DFT results

| crystal | symmetry | functional | atomic volume [Å³ per atom] |
|---|---|---|---|
| trigonal WSSe | P-3m1 | PET-OMat-S+D3(BJ) (machine-learned potential) | 18.8 |
| orthorhombic Mg2CdZnO4 | Amm2 | GGA-PBE | 13.9 |